Crystal  System  Functional  Remark  Result
cubic In2O3  Mn(In) defect, charge 0, spin 2, on the In site with 6 O at a mean 2.19 Å, about C2 symmetry, nucleus: Mn with 6 O at 1.93 to 2.30 Å, part of the defect and with the most spin  r2SCAN on HSE06 geometries  transition-metal guests' couplings missed their lab check; the orbital term is left out, and may be large  isotropic hyperfine constant a of ⁵⁵Mn -72.1 MHz; ⁵⁵Mn anisotropic hyperfine coupling b (A∥ = a + 2b) 26.8 MHz
w-AlN  Al(N) defect, defect charge 0, total spin 1, approximate point group C3v  PBEsol on HSE06 geometries  such values missed their lab check; not corrected for spin contamination  DSS 3247 MHz; absolute value of the rhombic ZFS parameter E (spin-spin part) 0.00 MHz
TiSi(210) surface reaction SiHI* → SiI* + H* (Si-terminated slab, cell edges b < c < a)  -  r2SCAN+rVV10//rev-vdW-DF2  the same calculation in rev-vdW-DF2 missed its lab check  activation energy from the adsorbed reactant 0.50 eV
gas-phase dissociative ionization e⁻ + GaCl2(Me-amd) → GaCl2⁺ + Me-amd + 2 e⁻  Me-amd: N,N'-dimethylacetamidinato  r2SCAN-D4//ωB97X-D3(BJ)  not checked against measurements  0 K thermochemical threshold energy 12.17 eV